r²SCAN shifted to the HSE06 gap run on AgRhF6 [P-1] finished: zero-frequency electronic refractive index = 2.74, electronic part of the relative permittivity (εel) = 7.49, refractive index at a wavelength of 589 nm = 2.27, long-wavelength birefringence = 0.883, birefringence Δn at 589 nm = 1.691, photon energy at which the direct absorption coefficient reaches 1 μm⁻¹ = 1.60 eV
r²SCAN+rVV10 shifted to the HSE06 gap run on C22H13IO2 [P-1] finished: zero-frequency electronic refractive index = 1.87, electronic part of the relative permittivity (εel) = 3.48, refractive index at a wavelength of 589 nm = 1.94, long-wavelength birefringence = 0.218, birefringence Δn at 589 nm = 0.261, Abbe no. = 16
r²SCAN shifted to the HSE06 gap run on Sr4NpN5 [I4] finished: zero-frequency electronic refractive index = 2.41, electronic part of the relative permittivity (εel) = 5.81, refractive index at a wavelength of 589 nm = 2.59, long-wavelength birefringence = 0.143, birefringence Δn at 589 nm = 0.129, photon energy at which the direct absorption coefficient reaches 1 μm⁻¹ = 2.62 eV
r²SCAN shifted to the HSE06 gap run on YIrH6 [R-3m] finished: zero-frequency electronic refractive index = 2.51, electronic part of the relative permittivity (εel) = 6.29, refractive index at a wavelength of 589 nm = 2.64, long-wavelength birefringence = 0.063, birefringence Δn at 589 nm = 0.078, Abbe no. = 16
r²SCAN shifted to the HSE06 gap run on Fr2KEuF6 [Fm-3m] finished: zero-frequency electronic refractive index = 1.45, electronic part of the relative permittivity (εel) = 2.11, refractive index at a wavelength of 589 nm = 1.46, Abbe no. = 120, photon energy at which the direct absorption coefficient reaches 1 μm⁻¹ = 7.35 eV, calculated blueshift of the absorption onset from the bandgap = 2.07 eV
r²SCAN shifted to the HSE06 gap run on RaNH [I4mm] finished: zero-frequency electronic refractive index = 2.11, electronic part of the relative permittivity (εel) = 4.46, refractive index at a wavelength of 589 nm = 2.24, long-wavelength birefringence = 0.078, birefringence Δn at 589 nm = 0.170, photon energy at which the direct absorption coefficient reaches 1 μm⁻¹ = 2.44 eV
r²SCAN shifted to the HSE06 gap with spin–orbit coupling run on Cs2Mg2BiP [P4mm] finished: zero-frequency electronic refractive index = 2.73, electronic part of the relative permittivity (εel) = 7.43, refractive index at a wavelength of 589 nm = 3.21, long-wavelength birefringence = 0.079, birefringence Δn at 589 nm = 0.074, photon energy at which the direct absorption coefficient reaches 1 μm⁻¹ = 1.37 eV
r²SCAN shifted to the HSE06 gap run on NaLiMgSi [F-43m] finished: zero-frequency electronic refractive index = 3.69, electronic part of the relative permittivity (εel) = 13.6, refractive index at a wavelength of 589 nm = 5.46, photon energy at which the direct absorption coefficient reaches 1 μm⁻¹ = 1.88 eV, calculated blueshift of the absorption onset from the bandgap = 1.47 eV, photon energy at which the direct absorption coefficient reaches 10 μm⁻¹ = 2.10 eV
r²SCAN+rVV10 shifted to the HSE06 gap run on Tl2CeP2S7 [P2_1/c] finished: zero-frequency electronic refractive index = 2.24, electronic part of the relative permittivity (εel) = 5.00, refractive index at a wavelength of 589 nm = 2.30, long-wavelength birefringence = 0.103, birefringence Δn at 589 nm = 0.113, Abbe no. = 26
r²SCAN+U shifted to the HSE06 gap run on LaCo3O6 [C2/m] finished: zero-frequency electronic refractive index = 2.22, electronic part of the relative permittivity (εel) = 4.91, refractive index at a wavelength of 589 nm = 2.30, long-wavelength birefringence = 0.088, birefringence Δn at 589 nm = 0.106, Abbe no. = 20
r²SCAN+rVV10 shifted to the HSE06 gap run on K3InNp2S6 [C2/m] finished: zero-frequency electronic refractive index = 2.64, electronic part of the relative permittivity (εel) = 6.95, refractive index at a wavelength of 589 nm = 1.53, long-wavelength birefringence = 0.713, birefringence Δn at 589 nm = 1.207, photon energy at which the direct absorption coefficient reaches 1 μm⁻¹ = 1.29 eV
r²SCAN shifted to the HSE06 gap run on K3NaP2O7 [C222_1] finished: zero-frequency electronic refractive index = 1.52, electronic part of the relative permittivity (εel) = 2.30, refractive index at a wavelength of 589 nm = 1.53, long-wavelength birefringence = 0.010, birefringence Δn at 589 nm = 0.010, Abbe no. = 78
r²SCAN+rVV10 shifted to the HSE06 gap run on C12H9N3O2S [P-1] finished: zero-frequency electronic refractive index = 1.88, electronic part of the relative permittivity (εel) = 3.53, refractive index at a wavelength of 589 nm = 1.95, long-wavelength birefringence = 0.339, birefringence Δn at 589 nm = 0.399, Abbe no. = 14
r²SCAN+rVV10 shifted to the HSE06 gap run on C10H14O3S2 [P2_1] finished: zero-frequency electronic refractive index = 1.76, electronic part of the relative permittivity (εel) = 3.09, refractive index at a wavelength of 589 nm = 1.80, long-wavelength birefringence = 0.093, birefringence Δn at 589 nm = 0.115, Abbe no. = 23
r²SCAN shifted to the HSE06 gap run on Cr5Al [Cmmm] finished: zero-frequency electronic refractive index = 5.98, electronic part of the relative permittivity (εel) = 35.8, refractive index at a wavelength of 589 nm = 3.76, long-wavelength birefringence = 0.612, birefringence Δn at 589 nm = 0.316, photon energy at which the direct absorption coefficient reaches 1 μm⁻¹ = 0.41 eV
r²SCAN+rVV10 shifted to the HSE06 gap run on Rb3ErY2S6 [C2/m] finished: zero-frequency electronic refractive index = 2.14, electronic part of the relative permittivity (εel) = 4.57, refractive index at a wavelength of 589 nm = 2.23, long-wavelength birefringence = 0.078, birefringence Δn at 589 nm = 0.098, Abbe no. = 16
r²SCAN shifted to the HSE06 gap run on RhPS [P2_13] finished: zero-frequency electronic refractive index = 3.76, electronic part of the relative permittivity (εel) = 14.1, refractive index at a wavelength of 589 nm = 4.45, photon energy at which the direct absorption coefficient reaches 1 μm⁻¹ = 2.47 eV, calculated blueshift of the absorption onset from the bandgap = 0.25 eV, photon energy at which the direct absorption coefficient reaches 10 μm⁻¹ = 2.61 eV
r²SCAN shifted to the HSE06 gap run on CsInSiO4 [Imm2] finished: zero-frequency electronic refractive index = 1.64, electronic part of the relative permittivity (εel) = 2.69, refractive index at a wavelength of 589 nm = 1.66, long-wavelength birefringence = 0.025, birefringence Δn at 589 nm = 0.027, Abbe no. = 43
r²SCAN+U+rVV10 shifted to the HSE06 gap run on NaMnIn2Cl5 [Cmc2_1] finished: zero-frequency electronic refractive index = 2.02, electronic part of the relative permittivity (εel) = 4.07, refractive index at a wavelength of 589 nm = 2.11, long-wavelength birefringence = 0.021, birefringence Δn at 589 nm = 0.046, Abbe no. = 13
r²SCAN+rVV10 shifted to the HSE06 gap run on C13H9Fe2NO6S [P-1] finished: zero-frequency electronic refractive index = 1.93, electronic part of the relative permittivity (εel) = 3.71, refractive index at a wavelength of 589 nm = 2.02, long-wavelength birefringence = 0.163, birefringence Δn at 589 nm = 0.230, Abbe no. = 12
r²SCAN shifted to the HSE06 gap run on Sr2AsN2 [C2/m] finished: zero-frequency electronic refractive index = 3.25, electronic part of the relative permittivity (εel) = 10.6, refractive index at a wavelength of 589 nm = 3.05, long-wavelength birefringence = 0.813, birefringence Δn at 589 nm = 1.497, photon energy at which the direct absorption coefficient reaches 1 μm⁻¹ = 1.10 eV
r²SCAN+rVV10 shifted to the HSE06 gap run on K4HoAc3S8 [R-3m] finished: zero-frequency electronic refractive index = 2.10, electronic part of the relative permittivity (εel) = 4.40, refractive index at a wavelength of 589 nm = 2.19, long-wavelength birefringence = 0.099, birefringence Δn at 589 nm = 0.121, Abbe no. = 17
r²SCAN+U shifted to the HSE06 gap run on Ba3UHf2O9 [P-3m1] finished: zero-frequency electronic refractive index = 2.06, electronic part of the relative permittivity (εel) = 4.22, refractive index at a wavelength of 589 nm = 2.15, long-wavelength birefringence = 0.008, birefringence Δn at 589 nm = 0.060, photon energy at which the direct absorption coefficient reaches 1 μm⁻¹ = 2.21 eV
r²SCAN+rVV10 shifted to the HSE06 gap run on KAc2PaSe6 [R3] finished: zero-frequency electronic refractive index = 2.31, electronic part of the relative permittivity (εel) = 5.32, refractive index at a wavelength of 589 nm = 2.46, long-wavelength birefringence = 0.020, birefringence Δn at 589 nm = 0.018, Abbe no. = 9.9